orthorhombic CdMg3S3Se (Pmm2, no. 25) | PBEsol+D3(BJ)-ATM | hole conductivity effective mass (directional harmonic mean) 0.558 mₑ | Hill-averaged shear modulus GH 16.18 GPa | Hill-averaged Young's modulus 44.48 GPa | νH 0.375 | longitudinal sound velocity vl (polycrystalline) 5.019 km/s
SrCaSe4 (P2/c) | r2SCAN+D4 | hole conductivity effective mass (directional harmonic mean) 0.529 mₑ
trigonal ScY2LuO6 (P3m1, no. 156) | DFT (PBEsol) | hole conductivity effective mass (directional harmonic mean) 0.916 mₑ | Hill-averaged shear modulus GH 34.76 GPa | Hill-averaged Young's modulus 97.09 GPa | stiffness matrix element C11 259.9 GPa | stiffness matrix element C12 161.4 GPa
Sc4GeO8 (C2/m) | r2SCAN meta-GGA (remark: doubtful) | hole conductivity effective mass (directional harmonic mean) 6.696 mₑ
tetragonal ordered AlP0.6As0.4 (I-4m2, no. 119) | DFT (PBEsol) | hole conductivity effective mass (directional harmonic mean) 0.315 mₑ | Hill-averaged shear modulus GH 43.18 GPa | Hill-averaged Young's modulus 110.0 GPa | stiffness matrix element C11 147.4 GPa | stiffness matrix element C12 34.25 GPa
orthorhombic CaGa2Te4 (Cccm, no. 66) | TASK | hole conductivity effective mass (directional harmonic mean) 0.478 mₑ
trigonal FrAu3S2 (P-3m1, no. 164) | DFT (PBEsol) | hole conductivity effective mass (directional harmonic mean) 0.464 mₑ | Hill-averaged shear modulus GH 5.40 GPa | Hill-averaged Young's modulus 14.08 GPa | stiffness matrix element C11 24.84 GPa | stiffness matrix element C12 11.28 GPa
hexagonal FrLuS2 (P63/mmc, no. 194) | TASK | hole conductivity effective mass (directional harmonic mean) 0.846 mₑ